The (01-12) facet of rhombohedral Sr3GeN3 (space group R-3) (terminated by Sr over N) was studied in DFT-r2SCAN, where its theoretical forbidden gap width at the crystal surface equals 0.00 eV.
The (1-10) surface of FeVO4·H2O (space group P-1) (ending in H (out of H2O) over OH (out of H2O) and O) was studied in r²SCAN+U, where its theoretical forbidden gap width at the crystal surface equals 2.38 eV.
The (11-20) facet of trigonal BaMn2F6 (space group P-31m) (terminated by 2 F over F) was studied in r²SCAN+U, where its theoretical forbidden gap width at the crystal surface equals 3.42 eV.
Within DFT-r2SCAN, the (111) facet of wolframite-type GaTaO4 (terminated by O over O and O) is found to have a theoretical forbidden gap width at the crystal surface of 3.66 eV.